{"formula": "Hf3Pt2NiAl3(10-10) surface", "sg": "No. 189", "case": "t_film = 6.1 Å", "xc": "DFT-PBEsol", "remark": "doubtful", "density of states within about 0.2 eV of the Fermi energy [states/eV per atom]": 0.866}
{"formula": "ordered ZrSe0.5Te1.5", "sg": "No. 164", "case": "sheet, 2L", "xc": "MS-B86bl", "density of states within about 0.2 eV of the Fermi energy [states/eV per atom]": 0.172}